## LiPuO₄ [P2₁/c]
r2SCAN+U results
net magnetic moment μ: 0.00 Bohr magnetons per atom

## ZrFeRhAl [F-43m]
r2SCAN results
net magnetic moment μ: 0.00 Bohr magnetons per atom

## HfVW [Imma]
r2SCAN results
net magnetic moment μ: 0.00 Bohr magnetons per atom

## KPbPuCl6 [P42nm]
r2SCAN+U results
net magnetic moment μ: 0.56 Bohr magnetons per atom

## HfTiI6 [C2/m]
r2SCAN+U+rVV10 results
net magnetic moment μ: 0.00 Bohr magnetons per atom

## Mn₄CuAl₅ [P4/mmm]
r2SCAN results
net magnetic moment μ: 0.00 Bohr magnetons per atom

## Tl₂MnInO₆ [P1]
r2SCAN results
net magnetic moment μ: 0.00 Bohr magnetons per atom

## Sc6RuIn2 [P-62m]
r2SCAN results
net magnetic moment μ: 0.18 Bohr magnetons per atom

## BaRhPuO₆ [P3̄1c]
r2SCAN+U results
net magnetic moment μ: 0.00 Bohr magnetons per atom

## Ca2ScCrO6 [P21/c]
r2SCAN+U results
net magnetic moment μ: 0.10 Bohr magnetons per atom

## Na₂VCl₅ [C2/m]
r2SCAN+U+rVV10 results
net magnetic moment μ: 0.00 Bohr magnetons per atom

## Ir₂CrGa [P4/mmm]
r2SCAN results
net magnetic moment μ: 0.00 Bohr magnetons per atom

## BaCa2VF8 [P2/m]
r2SCAN+U results
net magnetic moment μ: 0.25 Bohr magnetons per atom

## ScMnCoP₂ [I4̄m2]
r2SCAN results
net magnetic moment μ: 0.00 Bohr magnetons per atom

## MgMnAu4Al2 [R-3m]
r2SCAN results
net magnetic moment μ: 0.00 Bohr magnetons per atom

## CoNpF6 [C2/m]
r2SCAN+U results
net magnetic moment μ: 0.00 Bohr magnetons per atom

## Y₂MnSi₂ [C2/m]
r2SCAN results
net magnetic moment μ: 0.00 Bohr magnetons per atom

## La₄RhSi₃ [Pmm2]
r2SCAN results
net magnetic moment μ: 0.14 Bohr magnetons per atom

## Co₂NiPt [Pmma]
r2SCAN results
net magnetic moment μ: 1.25 Bohr magnetons per atom

## RbCdFeBr₅ [C2/c]
r2SCAN+U+rVV10 results
net magnetic moment μ: 0.00 Bohr magnetons per atom

## KPu₂F₁₁ [Ibam]
r2SCAN+U results
net magnetic moment μ: 0.00 Bohr magnetons per atom

## U(P2S6)2 [I41/a]
r2SCAN+rVV10 results
net magnetic moment μ: 0.12 Bohr magnetons per atom

## CaCr₂O(PO₄)₂ [Pnma]
r2SCAN+U results
net magnetic moment μ: 0.43 Bohr magnetons per atom

## SrRh₂Cu₄ [I4/mmm]
r2SCAN results
net magnetic moment μ: 0.17 Bohr magnetons per atom

## RaFe₂Se₄ [I4/m]
r2SCAN+rVV10 results
net magnetic moment μ: 0.00 Bohr magnetons per atom

## FePd4Au [Pmmm]
r2SCAN results
net magnetic moment μ: 0.71 Bohr magnetons per atom

## KNaMn₂F₆ [Cm]
r2SCAN+U results
net magnetic moment μ: 0.00 Bohr magnetons per atom

## Ba₂Sr₅Ca₃ [C2/m]
r2SCAN results
net magnetic moment μ: 0.00 Bohr magnetons per atom

## Rb₃U₃ZrS₈ [R3̄m]
r2SCAN+rVV10 results
net magnetic moment μ: 0.60 Bohr magnetons per atom

## lead cobalt tungstate (Pb₂CoWO₆) [C2/m]
r2SCAN+U results
net magnetic moment μ: 0.00 Bohr magnetons per atom

## Cr₃W(PO₄)₆ [P1]
r2SCAN+U results
net magnetic moment μ: 0.18 Bohr magnetons per atom

## SrLa5Mg4 [P4/mmm]
r2SCAN results
net magnetic moment μ: 0.00 Bohr magnetons per atom